Simulation summary

We ran RPBE//rev-vdW-DF2 on the reaction Ru(EtCp)2* → Ru(cyclo[C(CHCH3)CHCHCHCH])(EtCp)* + H* on Ru(0001) precovered with 0.6 (EtCp) per nm² (1.59 nm² cell) and found that its E$_{TS}$(covered) − E$_{TS}$(clean), both relative to the gas phase is 0.34 eV.

We ran r2SCAN+rVV10//rev-vdW-DF2 on the reaction SiH* → H* + Si* on Mo(110) precovered with 10.7 F per nm² (1.12 nm² cell) (remark: the same calculation in rev-vdW-DF2 missed its lab check on clean surfaces' barriers; the layer has a lower arrangement that the search missed; the layer rearranges into a higher form than its reference, and a lower one may exist; the saddle is mainly another motion than the bond's breaking) and found that its E$_{TS}$(covered) − E$_{TS}$(clean), both relative to the gas phase is 0.34 eV.